DFT results

rev-vdW-DF2 predicts that the surface step ZrCl4* + AlCl2* → AlCl3* + ZrCl3* at the Al-terminated (110) facet of D0_23-type ZrAl3 (remark: close to its periodic image, so may depend on the cell's size) has a Zr-Cl bond length in the transition state (breaking bond) of 3.64 Å, a forming Cl-Al bond distance at the TS of 2.20 Å, an abs(ν_imag) at the TS, rigid slab of 28 1/cm, a total net Bader charge of the adsorbed species in the TS geometry of -1.70 e and a ΔE_ZPE‡ for the forward reaction of 0.00 eV.